## Al at the Σ11 (113)[1-10] symmetric tilt grain boundary of fcc Au, 1 solute atom per 0.71 nm²
r2SCAN results
remark: not checked against measurements; a lower, rearranged form isn't counted
free-surface segregation energy from a substitutional site in bulk Au (negative if bound) (solute at its most stable site on either fracture surface): -0.26 eV